Simulation summary

At the ωB97M-V//r2SCAN+rVV10 level, the reaction HfCl4 → HfCl3* + Cl* at a full inhibitor layer of 3-hexyne (bound by hexyne + H* → C6H11*; 2.5 per nm²) on OH-terminated amorphous HfO$_2$ (6.7 OH nm⁻²) (1.19 nm² periodic slab model) (remark: not checked against measurements; a lower path may exist; includes a rearrangement of the surface; one patch of a glass that a learned potential made; the top may be a constrained point on the way into the layer) shows a transition-state energy (relative to the separated reactants) of -0.10 eV and a shift of the transition-state energy by the inhibitor (inhibited less uninhibited surface, each at its best site) of 2.44 eV.
According to LAK on r2SCAN geometries, an O atom (neighbours Ga at 1.84 Å (which has 4 O), Zn at 1.94 Å (4 O), Zn at 2.04 Å (4 O); 2.88 Å from the defect) at an O vacancy (charge +1; the missing O was bonded to 1 Ga and 2 Zn; nearest metals Ga at 1.7 Å, Zn at 2.0 Å, Zn at 2.3 Å, Ga at 3.2 Å and Ga at 3.5 Å) in amorphous Ga-Zn oxide (Ga:Zn = 1:2) (remark: not checked against measurements; a learned potential made the glass; this form is never the stable one in HSE06) has an isotropic ¹⁷O hyperfine coupling of -68.8 MHz, a principal ¹⁷O hyperfine value (smallest in size) of -59.7 MHz, a principal ¹⁷O hyperfine value (middle in size) of -60.0 MHz and a principal ¹⁷O hyperfine value (largest in size) of -86.7 MHz.
At the HSE06 level, monoclinic (P21/c) Hf0.5Zr0.5O2 with Gd on 6.25% of the cation sites, Sc on 6.25% of the cation sites and compensating vacancies on 3.12% of the O sites (stress-free, one quasi-random Hf14Zr14Gd2Sc2O62 cell) (remark: not checked against measurements) shows a shortest edge of the pseudocubic cell of 5.187 Å, a middle edge of the pseudocubic cell of 5.188 Å and a longest edge of the pseudocubic cell of 5.340 Å.
At the PBEsol level, Mo3Ta surface alloy on Mo(110), confined to the top layer (remark: the added element's arrangement is assumed) shows a work function of 4.74 eV.
According to transition-state theory on ωB97M-V//r2SCAN+rVV10, the reaction NH2* + HCOOH → O2CH* + NH3 on amorphous Si3N4 with 4.3 NH2 and 4.3 NH per nm² (1.16 nm² cell, gas at 10 Pa) (remark: not checked against measurements; its edge-sharing tetrahedra may be unusually reactive; one patch of a glass that a learned potential made; the slab has a lower form) has a Arrhenius activation energy of desorption of the gaseous product (250 °C) of 0.18 eV and a log10 of the rate constant of desorption of the gaseous product in s⁻¹ (250 °C) of 13.0.
According to rev-vdW-DF2, the dissociation of adsorbed C$_2$H$_6$ into adsorbed C$_2$H$_5$ and H on the Si/Ti-terminated Ti$_5$Si$_3$(0001) surface (remark: this method missed its lab check; the program warned about an electronic state) has an activation barrier from the adsorbed reactant of 0.31 eV and an energy of the transition state relative to the gas-phase reactant of -0.06 eV.
At the ωB97M-V/SMD//B3LYP-D4 with 12 explicit outer waters level, the reaction [NbOCl$_2$(OH)$_2$(H$_2$O)]⁻(aq) ⇌ [NbOCl$_2$(OH)$_3$]²⁻(aq) + H⁺(aq) (remark: this method missed its lab check; the method's mean absolute error on like measurements is 1.6 log units) shows a pKa at 25 °C of 3.1 and a standard Gibbs energy of reaction at 25 °C of 17.8 kJ/mol.
According to r²SCAN, an O atom (bonded to 2 Ga and 1 Zn; 1.80 Å from the defect) at interstitial H (charge -1; as a hydroxyl; nearest metals Zn at 2.5 Å, Zn at 2.5 Å, In at 2.6 Å, Ga at 2.7 Å and Ga at 2.9 Å) in reduced-density amorphous InGaZnO$_4$ (ρ = 5.53 g cm⁻³) (remark: not checked against measurements; a learned potential made the glass; metals trap two of the electrons, and in HSE06 such forms are almost never as stable as charge +1; without the cell's charged background, about 0.2 eV higher per unit of positive charge; with the core hole its sign may differ) has an initial-state O 1s binding-energy shift (relative to its element's mean in the defect-free film) of 0.55 eV and an initial-state O 1s binding-energy shift (relative to the same atom without the defect) of 0.27 eV.
At the vdW-DF2 level, trifluoroacetylacetone (enol) adsorbed on bare W(110) (0.88 intact molecules per nm²) (remark: the same calculation in r2SCAN+rVV10 missed its lab check) shows an adsorption energy (negative if bound) of -1.73 eV.
At the r2SCAN+rVV10 level, the etch step (*Si)(*SiH)SiCl2 + Cl2(g) → (*SiH)SiCl3 + *SiCl (Cl2 breaking the Si-Si back bond; once the site has reacted with 1 HCl) on Si(110) with a single hydrogen atom chemisorbed on each first-layer silicon atom (lateral cell size: 1.25 nm²) shows a length of the new Si-Cl bond in the product (shorter of two) of 2.04 Å and a length of the new Si-Cl bond in the product (longer of two) of 2.09 Å.
According to r2SCAN-D4//PBE0-D3(BJ), the gas-phase reaction TiCl3(NMe2) → TiCl2(NMe2) + Cl has a bond dissociation enthalpy at 298 K of 426.4 kJ/mol.
According to r2SCAN-D4//ωB97X-D3(BJ), the gas-phase ion-pair formation e⁻ + Ge(vinyl)2 → Ge(vinyl)⁺ + C2H3⁻ + e⁻ (remark: not checked against measurements) has a thermochemical threshold energy at 0 K of 9.50 eV.
At the r2SCAN+rVV10 level, Al- and Ta-codoped o-ZrO$_2$ (Pca2₁), Al at 6.25% and Ta at 6.25% of the cation sublattice (zero stress, one Zr$_{28}$Al$_2$Ta$_2$O$_{64}$ special quasirandom structure (SQS)) (remark: not checked against measurements) shows a Hill bulk modulus of 193 GPa and a Hill shear modulus of 100 GPa.
At the r2SCAN molecular dynamics level, one impact of a neutral 6.8 eV Xe atom on clean (111) surface of platinum (45° off-normal incidence, aimed along a line 1.08 Å from one top-layer Pt atom and 1.87 Å from another, substrate temperature 0 K, depths relative to the highest substrate atom, negative above it) (remark: one trajectory, not a mean) shows a kinetic energy of the slab (at 1.3 fs) of 0.00 eV, a kinetic energy of the slab (at 24 fs) of 0.00 eV, a kinetic energy of the slab (at 44.4 fs) of 0.00 eV, a kinetic energy of the slab (at 64.8 fs) of 0.00 eV, a kinetic energy of the slab (at 85.7 fs) of 0.02 eV and a kinetic energy of the slab (at 108.3 fs) of 0.21 eV.
At the LAK ΔSCF on r2SCAN geometries level, a Ga atom (neighbours O at 1.86, 1.87 and 1.88 Å; H at 1.56 Å; nearest metal In at 3.07 Å; 1.56 Å from the defect) at an O vacancy holding two H (charge 0; as two H on metals; the missing O was bonded to 2 In and 2 Ga; nearest metals Ga at 1.7 Å, Ga at 2.2 Å, In at 2.4 Å, In at 2.4 Å and Zn at 3.6 Å) in amorphous In-Ga-Zn-O (In:Ga:Zn = 4:2:3) (remark: not checked against measurements; a learned potential made the glass) shows a core-level Ga 2p binding-energy shift (relative to its element's mean in the defect-free film) of 0.13 eV.
At the ωB97M(2)//PBE0-D3(BJ) level, the gas-phase reaction Cu(Me-amd) + H2O → Cu(OH) + HMe-amd (Me-amd: N,N'-dimethylacetamidinato) (remark: not checked against measurements) shows a reaction enthalpy at 298 K of 46.1 kJ/mol.
At the HSE06-D3(BJ)//r2SCAN+rVV10 level, 2,2,6,6-tetramethyl-3,5-heptanedione (enol) adsorbed on amorphous SiO2 with 4.1 OH per nm² (1.45 nm² cell) (remark: not checked against measurements; one patch of a glass that a learned potential made; the slab has a lower form) shows a molecular adsorption energy (negative if bound) of -1.34 eV.
According to scalar-relativistic MP2, an isolated pair of neutral V and Tc atoms (lowest electronic state found, relative to the separate atoms) (remark: not checked against measurements) has an interaction energy (0.3 Å apart) of 6741.2 eV, an interaction energy (0.35 Å apart) of 4497.2 eV, an interaction energy (0.4 Å apart) of 3129.3 eV, an interaction energy (0.45 Å apart) of 2247.8 eV, an interaction energy (0.5 Å apart) of 1649.7 eV and an interaction energy (0.6 Å apart) of 935.3 eV.
At the r2SCAN with semicore states level, a Zn atom (bonded to 4 O at 1.95 to 2.12 Å) in amorphous In-Ga-Zn oxide (In:Ga:Zn = 2:1:2) (defect-free, quenched sample 4) (remark: such values missed their lab check; a learned potential made the glass) shows a quadrupole coupling C_Q of ⁶⁷Zn of 22.0 MHz.
At the DD-r2SCAN level, P on Ge's site next to P on Ge's site in diamond-cubic Ge (Fd-3m) (in its lowest form at each charge) (remark: the pair may not be bound) shows a lowest principal value of the elastic dipole (positive if it expands the crystal) (charge +1, Fermi level at the valence band top) of -5.0 eV, a middle principal value of the elastic dipole (positive if it expands the crystal) (charge +1, Fermi level at the valence band top) of -5.0 eV and a highest principal value of the elastic dipole (positive if it expands the crystal) (charge +1, Fermi level at the valence band top) of 5.8 eV.
According to rev-vdW-DF2//r2SCAN+rVV10, aniline adsorbed on TiN(111) surface with a full O monolayer at bulk-continuation N sites, one in three O present as O-H (0.93 nm² periodic slab model) (remark: not checked against measurements) has a molecular adsorption energy (negative if bound) of -0.86 eV.
According to r²SCAN, an O atom (bonded to 1 Ga and 2 Zn; 2.62 Å from the defect) at interstitial H (charge +1; as a hydroxyl; nearest metals Zn at 2.5 Å, Zn at 2.5 Å, Zn at 2.5 Å, In at 2.6 Å and Zn at 3.1 Å) in amorphous In-Ga-Zn-O (In:Ga:Zn = 1:3:6) (remark: such values missed their lab check; a learned potential made the glass) has a quadrupole coupling C_Q of ¹⁷O of 4.95 MHz and a field-gradient asymmetry η of 0.54.
At the harmonic transition-state theory on r2SCAN+rVV10//rev-vdW-DF2 level, the reaction Ti(Cp)* + H* → Ti* + CpH* on Si-terminated TiSi(210) (axes b < c < a) (remark: the same calculation in rev-vdW-DF2 missed its lab check on barriers; a lower minimum lies just before the saddle; only an estimate, as no saddle converged) shows a log10 of the forward rate constant in s⁻¹ (200 °C, per site at unit coverages) of -19.4, a log10 of the forward rate constant in s⁻¹ (300 °C, per site at unit coverages) of -13.6 and a log10 of the forward rate constant in s⁻¹ (400 °C, per site at unit coverages) of -9.5.
According to optB88-vdW//r2SCAN+rVV10, the reaction GeH4 → GeH3* + H* (with the H going to the surface's O) on OH-terminated amorphous Al$_2$O$_3$ (7.2 OH nm⁻²) (1.11 nm² periodic slab model) (remark: r2SCAN+rVV10 missed its lab check on barriers; includes a surface proton's move; one patch of a glass that a learned potential made; the slab has a lower form) has an activation barrier (from the adsorbed state) of 1.55 eV.